DFT results

With HSE12s, we obtain for a (0001) film of MoRu2 (about 13 Å thick, with Ni for the outermost Ru) an electronic density of states near the Fermi level (within about 0.2 eV) of 0.594 states/eV per atom.
With HSE12s, we obtain for LaPt₃Sb(100) surface (I4mm) (12.5 Å thin film) an electronic density of states near the Fermi level (within about 0.2 eV) of 0.411 states/eV per atom.
With r2SCAN, we obtain for the (010) surface of Ru2PtCuAl2 (Cmmm) (12.6 Å film) an electronic density of states near the Fermi level (within about 0.2 eV) of 0.829 states/eV per atom.
With HSE06, we obtain for the (100) surface of PdIn (C2/m) (17.7 Å film) an electronic density of states near the Fermi level (within about 0.2 eV) of 0.370 states/eV per atom.
Calculations on a (0001) film of TaNb2Co9 (about 12 Å thick (on the ordered crystal's own axes), with Pt for the outermost Co) with HSE06 yield an electronic density of states near the Fermi level (within about 0.2 eV) of 0.293 states/eV per atom, an electron spin polarization in an energy window around EF of -17.54 % and a highest spin moment of any atom of 1.445 μ_B.
Calculations on the (100) surface of BaIrGe (P4/nmm) (10.5 Å film) with PBEsol yield an electronic density of states near the Fermi level (within about 0.2 eV) of 0.619 states/eV per atom.
With rMS-RPBEl, we obtain for Mn₂Ga₂Si(101̄0) surface (P3̄m1) (10.4 Å thin film) an electronic density of states near the Fermi level (within about 0.2 eV) of 0.507 states/eV per atom, an electron spin polarization in an energy window around EF of -14.02 % and a highest spin moment of any atom of 3.589 μ_B.
With r2SCAN, we obtain for the (100) surface of Li2HgHF6 (C2/m) (5.6 Å film) an electronic density of states near the Fermi level (within about 0.2 eV) of 0.396 states/eV per atom.
Calculations on IrRh₂In₃(010) surface (Cmmm) (19.7 Å thin film) with HSE12s yield an electronic density of states near the Fermi level (within about 0.2 eV) of 0.346 states/eV per atom.
Calculations on ZrIrAs(101̄0) surface (P6̄2m) (22.7 Å thin film) with HSE06 yield an electronic density of states near the Fermi level (within about 0.2 eV) of 0.340 states/eV per atom.
With PBEsol, we obtain for a slab cut parallel to the (010) plane of La₂AgSi (film thickness ~9 Å, plane indexed on the ordered lattice, Li replacing the outermost Ag atoms) an electronic density of states near the Fermi level (within about 0.2 eV) of 0.970 states/eV per atom.
Calculations on Nb₂VSi₂(101) surface (P4/mbm) (12.4 Å thin film) with HSE06 yield an electronic density of states near the Fermi level (within about 0.2 eV) of 0.462 states/eV per atom.
With HSE06, we obtain for CaYCu₂Ga₄(110) surface (Amm2) (3.6 Å thin film) an electronic density of states near the Fermi level (within about 0.2 eV) of 0.439 states/eV per atom.
Calculations on Sr₃In₄Ge₂(010) surface (C2/m) (4.6 Å thin film) with BEEF-vdW yield an electronic density of states near the Fermi level (within about 0.2 eV) of 0.852 states/eV per atom.
Calculations on ZrOsAs (P6̄2m) with r2SCAN yield an electronic density of states near the Fermi level (within about 0.2 eV) of 0.587 states/eV per atom.
Calculations on Fe₂CoNi₄ (I4/mmm) with PBEsol yield an electronic density of states near the Fermi level (within about 0.2 eV) of 1.301 states/eV per atom, an electron spin polarization in an energy window around EF of -54.49 %, an arithmetic mean of the Voigt and Reuss shear moduli of 96.25 GPa, a Young's modulus (Voigt–Reuss–Hill average) of 250.2 GPa, a second-order elastic constant C11 of 369.2 GPa and a second-order elastic constant C12 of 76.25 GPa.
Calculations on the (11-20) surface of Y3AsS2 (P-3m1) (5.9 Å film) with LDA yield an electronic density of states near the Fermi level (within about 0.2 eV) of 0.390 states/eV per atom.
Calculations on Rb₂LaOsO₆(110) surface (Fm3̄m) (12.1 Å thin film) with HSE12s yield an electronic density of states near the Fermi level (within about 0.2 eV) of 0.379 states/eV per atom.
Calculations on the (101) surface of CaLaCo4P4 (P4/mmm) (10.6 Å film) with r2SCAN yield an electronic density of states near the Fermi level (within about 0.2 eV) of 0.496 states/eV per atom, an electron spin polarization in an energy window around EF of 22.35 % and a highest spin moment of any atom of 0.792 μ_B.
Calculations on Zr3Te (P4/mmm) with r2SCAN yield an electronic density of states near the Fermi level (within about 0.2 eV) of 0.744 states/eV per atom and an average vF of 3.825 10⁵ m/s.
With r2SCAN, we obtain for YTaGe (P4/nmm) an electronic density of states near the Fermi level (within about 0.2 eV) of 0.930 states/eV per atom.
Calculations on the (11-20) surface of Tl2CrF6 (P-3m1) (8.7 Å film) with PBEsol yield an electronic density of states near the Fermi level (within about 0.2 eV) of 0.759 states/eV per atom, an electron spin polarization in an energy window around EF of 100 % and a highest spin moment of any atom of 1.831 μ_B.
Calculations on Ba₅RhAu₂(100) surface (Pbam) (9.0 Å thin film) with r2SCAN+SOC yield an electronic density of states near the Fermi level (within about 0.2 eV) of 0.775 states/eV per atom.
With r2SCAN+SOC, we obtain for TaGeSb(100) surface (P4/nmm) (5.6 Å thin film) an electronic density of states near the Fermi level (within about 0.2 eV) of 0.787 states/eV per atom.
With r2SCAN+SOC, we obtain for Ta₂PdAl₃(101̄0) surface (P6₃/mmc) (13.4 Å thin film) an electronic density of states near the Fermi level (within about 0.2 eV) of 0.530 states/eV per atom.
With HSE12s, we obtain for SrMgGaGe₂(100) surface (I4̄m2) (6.5 Å thin film) an electronic density of states near the Fermi level (within about 0.2 eV) of 0.357 states/eV per atom.
With HSE06, we obtain for the (110) surface of CoPtCuAl5 (P4mm) (6.0 Å film) an electronic density of states near the Fermi level (within about 0.2 eV) of 0.322 states/eV per atom, an electron spin polarization in an energy window around EF of -0.24 % and a highest spin moment of any atom of 1.613 μ_B.
With PBEsol, we obtain for Ag₃SF₂(010) surface (Immm) (9.8 Å thin film) an electronic density of states near the Fermi level (within about 0.2 eV) of 0.264 states/eV per atom.
With PBEsol, we obtain for NaO₃(010) surface (Imm2) (8.1 Å thin film) an electronic density of states near the Fermi level (within about 0.2 eV) of 0.375 states/eV per atom.
Calculations on PdNi₅(101̄0) surface (P6̄2m) (11.3 Å thin film) with LDA yield an electronic density of states near the Fermi level (within about 0.2 eV) of 1.875 states/eV per atom, an electron spin polarization in an energy window around EF of -85.44 % and a highest spin moment of any atom of 0.753 μ_B.
Calculations on a slab cut parallel to the (001) plane of Sc₃Ir₂Ga₄ (thickness: approx. 14 Å, indexing: ordered cell) with v2-sregTM yield an electronic density of states near the Fermi level (within about 0.2 eV) of 0.560 states/eV per atom.
With rev-vdW-DF2, we obtain for SrRh2Bi2 (P21/m) an electronic density of states near the Fermi level (within about 0.2 eV) of 0.640 states/eV per atom.